According to r2SCAN+rVV10, Mo<sub>6</sub>NbTaTi<sub>4</sub> in Cm has a N(E) within ~0.4 eV of E<sub>F</sub> of 0.865 states/eV per atom. At the HSE06 hybrid DFT level, NbTaAsP in Imm2 shows a N(E) within ~0.4 eV of E<sub>F</sub> of 0.132 states/eV per atom. At the r2SCAN meta-GGA level, ordered Mo<sub>0.75</sub>W<sub>0.25</sub> in Pm-3n shows a N(E) within ~0.4 eV of E<sub>F</sub> of 0.544 states/eV per atom and a largest normal-mode wavenumber at the simulation cell's Brillouin-zone center of 265.8 1/cm. According to r2SCAN meta-GGA, ordered Pt<sub>2</sub>Si<sub>0.5</sub>Ge<sub>0.5</sub> in Imma has a N(E) within ~0.4 eV of E<sub>F</sub> of 0.245 states/eV per atom. According to BEEF-vdW, TaVC2 in P4/mmm has a N(E) within ~0.4 eV of E<sub>F</sub> of 0.531 states/eV per atom, a largest normal-mode wavenumber at the simulation cell's Brillouin-zone center of 677.2 1/cm and a mixing enthalpy with respect to Fm-3m TaC and Fm-3m VC of 44.28 meV per atom. At the rVV10 level, ordered TaTe<sub>0.25</sub>Se<sub>1.75</sub> in P3m1 shows a N(E) within ~0.4 eV of E<sub>F</sub> of 0.535 states/eV per atom, a G<sub>VRH</sub> of 25.11 GPa, a VRH-averaged elastic modulus E of 62.29 GPa, a largest normal-mode wavenumber at the simulation cell's Brillouin-zone center of 244.3 1/cm and an isotropic Poisson ratio (VRH) of 0.240. At the r2SCAN meta-GGA level, W2TiCuAl8 in P312 shows a N(E) within ~0.4 eV of E<sub>F</sub> of 0.509 states/eV per atom. According to HSE06 hybrid DFT, AlMg<sub>2</sub>Li<sub>3</sub>Y<sub>3</sub>La<sub>3</sub> in Imm2 has a N(E) within ~0.4 eV of E<sub>F</sub> of 0.924 states/eV per atom. At the LDA (VWN) level, SmAg2In in I4/mmm shows a N(E) within ~0.4 eV of E<sub>F</sub> of 2.632 states/eV per atom and a maximum local spin moment of 5.590 μB. At the r2SCAN+SOC level, Al<sub>2</sub>Ir<sub>3</sub>Mo in P4/mmm shows a N(E) within ~0.4 eV of E<sub>F</sub> of 0.289 states/eV per atom. According to DFT-LDA, Cu<sub>3</sub>Sr<sub>2</sub>BaO<sub>6</sub> in C2/m has a N(E) within ~0.4 eV of E<sub>F</sub> of 0.287 states/eV per atom. At the r2SCAN+D3(BJ) level, SbN2S2 in C2/m shows a N(E) within ~0.4 eV of E<sub>F</sub> of 0.348 states/eV per atom and a largest normal-mode wavenumber at the simulation cell's Brillouin-zone center of 2407 1/cm. According to HSE06 hybrid DFT, W<sub>4</sub>Ti<sub>2</sub>CN<sub>5</sub> in P3m1 has a N(E) within ~0.4 eV of E<sub>F</sub> of 0.312 states/eV per atom. According to DFT-LDA, CaTaO3 in Imma has a N(E) within ~0.4 eV of E<sub>F</sub> of 0.307 states/eV per atom. According to r2SCAN meta-GGA, W2Al2S7O in Imm2 (remark: doubtful) has a N(E) within ~0.4 eV of E<sub>F</sub> of 0.243 states/eV per atom. At the GGA-PBEsol level, Sc6AlSnC2 in Fm-3m shows a N(E) within ~0.4 eV of E<sub>F</sub> of 0.343 states/eV per atom, a G<sub>VRH</sub> of 89.40 GPa, a VRH-averaged elastic modulus E of 210.3 GPa, a largest normal-mode wavenumber at the simulation cell's Brillouin-zone center of 542.0 1/cm, a mixing enthalpy with respect to Pm-3m Sc<sub>3</sub>AlC and Pm-3m Sc<sub>3</sub>SnC of -17.08 meV per atom and an isotropic Poisson ratio (VRH) of 0.176.